## gaseous MgFCl, name: chlorofluoromagnesium
B2GP-PLYP-D3(BJ)//ωB97X-D3(BJ) results
IE_v: 11.81 eV

## gaseous ZnCl(acac), name: (acetylacetonato)chlorozinc
ωB97M-V//ωB97X-D3(BJ) results
remark: not checked against measurements
IE_v: 9.22 eV
adiabatic ionisation energy: 8.75 eV
VEA: 0.19 eV
EA_ad: 0.57 eV
negative-ion vertical detachment energy: 0.88 eV

## gaseous GeCl2(thf), name: dichloro(tetrahydrofuran)germanium
r²SCAN-D4//ωB97X-D3(BJ) results
remark: not checked against measurements
IE_v: 8.97 eV
adiabatic ionisation energy: 8.26 eV
adiabatic electron affinity for forming the anion as weakly bound fragments: 1.04 eV
vertical electron detachment energy of the weakly bound anionic fragment complex: 1.97 eV

## gaseous InF3(CO), name: carbonyltrifluoroindium
B2GP-PLYP-D3(BJ)//ωB97X-D3(BJ) results
remark: not checked against measurements
IE_v: 13.49 eV
adiabatic ionization energy (rearranged cation): 11.69 eV
VEA: 0.56 eV

## gaseous HfCl3(OAc), name: (acetato)trichlorohafnium
r²SCAN-D4//ωB97X-D3(BJ) results
remark: not checked against measurements
IE_v: 10.58 eV
adiabatic ionisation energy: 10.12 eV
VEA: 0.53 eV
EA_ad: 0.83 eV
negative-ion vertical detachment energy: 2.37 eV

## gaseous GeH3(OMe), name: methoxygermane
r²SCAN-D4//ωB97X-D3(BJ) results
remark: not checked against measurements
IE_v: 9.82 eV
adiabatic ionisation energy: 9.33 eV

## gaseous InOBr, name: bromooxoindium
ωB97M-V//ωB97X-D3(BJ) results
remark: not checked against measurements
IE_v: 9.37 eV
adiabatic ionization energy (rearranged cation): 8.55 eV
VEA: 1.03 eV
EA_ad: 2.14 eV

## gaseous B(CH2Ph)Cl2, name: (benzyl)dichloroborane
PBE0-D3(BJ)//ωB97X-D3(BJ) results
IE_v: 8.81 eV
adiabatic ionisation energy: 8.55 eV